cubic W in Pm-3n, No. 223, A15 structure, in tension along [110], other stresses relaxed; RPBE; true axial stress σt under 1% tensile strain: 2.93 GPa; true axial stress σt under 2.5% tensile strain: 7.08 GPa; true axial stress σt under 5% tensile strain: 13.4 GPa; true axial stress σt under 7.5% tensile strain: 18.8 GPa; true axial stress σt under 10% tensile strain: 23.6 GPa; true axial stress σt under 12.5% tensile strain: 27.5 GPa
SiC in F-43m, under a constant hydrostatic tension of 2 GPa, in tension along [100], other stresses relaxed, stress and strain counted from the hydrostatic state; r²SCAN; true axial stress σt under 30% tensile strain: 92.2 GPa; true axial stress σt under 32.5% tensile strain: 94.3 GPa; true axial stress σt under 35% tensile strain: 94.8 GPa; true axial stress σt under 37.5% tensile strain: 93.5 GPa; true axial stress σt under 40% tensile strain: 90.9 GPa
Cu in Fm-3m, ordered alloy with Mg on 1 of 16 Cu sites, neutral Cu15Mg cell of symmetry Im-3m, in tension along [110], other stresses relaxed; RPBE; true axial stress σt under 10% tensile strain: 3.27 GPa
GaSb in F-43m, under a constant hydrostatic tension of 2 GPa, in tension along [111], other stresses relaxed, stress and strain counted from the hydrostatic state; r²SCAN; true axial stress σt under 1% tensile strain: 0.89 GPa; true axial stress σt under 2.5% tensile strain: 2.21 GPa; true axial stress σt under 5% tensile strain: 4.14 GPa; true axial stress σt under 7.5% tensile strain: 5.72 GPa; true axial stress σt under 10% tensile strain: 6.84 GPa; true axial stress σt under 12.5% tensile strain: 7.50 GPa
Ge in Fd-3m, ordered alloy with In on 1 of 16 Ge sites, neutral Ge15In cell of symmetry F-43m, in tension along [111], other stresses relaxed; GGA-PBEsol; true axial stress σt under 15% tensile strain: 11.7 GPa; true axial stress σt under 17.5% tensile strain: 11.8 GPa; true axial stress σt under 20% tensile strain: 11.5 GPa
hexagonal MoS2 in P63/mmc, No. 194, 2H polytype, in tension along [10-10], other stresses relaxed; rev-vdW-DF2; true axial stress σt under 15% tensile strain: 20.5 GPa; true axial stress σt under 17.5% tensile strain: 22.3 GPa; true axial stress σt under 20% tensile strain: 23.7 GPa; true axial stress σt under 22.5% tensile strain: 24.7 GPa; true axial stress σt under 25% tensile strain: 25.4 GPa; true axial stress σt under 27.5% tensile strain: 25.4 GPa
tetragonal NbAl3 in I4/mmm, No. 139, D022 structure, under a constant hydrostatic pressure of 8 GPa, in tension along [100], other stresses relaxed, stress and strain counted from the hydrostatic state; GGA-PBEsol (remark: past the first instability in r2SCAN); true axial stress σt under 15% tensile strain: 25.2 GPa; true axial stress σt under 15.6% tensile strain: 24.3 GPa; true axial stress σt under 16.2% tensile strain: 22.9 GPa; true axial stress σt under 17.5% tensile strain: 3.13 GPa
NaCl in Fm-3m, in tension along [110], other stresses relaxed; GGA-PBEsol; true axial stress σt under 15% tensile strain: 3.92 GPa; true axial stress σt under 17.5% tensile strain: 4.31 GPa; true axial stress σt under 20% tensile strain: 4.65 GPa
Mo in Im-3m, No. 229, ordered V-for-Mo substitution (1 per 16 Mo sites), neutral Mo15V cell of symmetry Pm-3m, in tension along [100], other stresses relaxed; r²SCAN; true axial stress σt under 1% tensile strain: 3.99 GPa; true axial stress σt under 2.5% tensile strain: 9.49 GPa; true axial stress σt under 5% tensile strain: 17.7 GPa; true axial stress σt under 7.5% tensile strain: 24.6 GPa; true axial stress σt under 10% tensile strain: 29.2 GPa; true axial stress σt under 12.5% tensile strain: 31.0 GPa
tetragonal SnO2 in P42/mnm, No. 136, rutile-type structure, in tension along [100], other stresses relaxed; GGA-PBEsol; true axial stress σt under 15% tensile strain: 17.2 GPa; true axial stress σt under 17.5% tensile strain: 19.5 GPa; true axial stress σt under 20% tensile strain: 21.4 GPa; true axial stress σt under 22.5% tensile strain: 22.7 GPa
cubic NiAl in Pm-3m, No. 221, under a constant hydrostatic tension of 2 GPa, in tension along [100], other stresses relaxed, stress and strain counted from the hydrostatic state; GGA-PBEsol (remark: past the first instability in r2SCAN); true axial stress σt under 40% tensile strain: 30.8 GPa; true axial stress σt under 42.5% tensile strain: 33.1 GPa; true axial stress σt under 45% tensile strain: 35.2 GPa; true axial stress σt under 47.5% tensile strain: 36.9 GPa; true axial stress σt under 50% tensile strain: 38.3 GPa; true axial stress σt under 52.5% tensile strain: 39.3 GPa